Simulation summary

the gas-phase reaction TaCl4(OSiH3) → TaCl3(OSiH3) + Cl was studied in a collision-limit estimate on ωB97M(2)//PBE0-D3(BJ) (remark: not checked against measurements), where its log₁₀ of the upper-bound high-pressure-limit rate coefficient in s⁻¹ at 200 °C equals -24.0, its log₁₀ of the upper-bound high-pressure-limit rate coefficient in s⁻¹ at 300 °C equals -16.8 and its log₁₀ of the upper-bound high-pressure-limit rate coefficient in s⁻¹ at 400 °C equals -11.7.